DFT results

Formula, Symmetry, Functional, Fraction of d character at the top of the valence band in PBEsol+U+V [%], Average U value from linear response theory [eV], Average metal–ligand intersite Hubbard V from linear response [eV]
MnSO4, Cmcm, PBEsol+U+V, 10, 6.75, 1.12
BaCoO2, P3121, PBEsol+U+V, 23, 7.57, 1.38
CoZrF6, P-1, PBEsol+U+V, 50, 7.78, 1.24
tusionite (MnSn(BO3)2), -, PBEsol+U+V, 18, 6.67, 0.84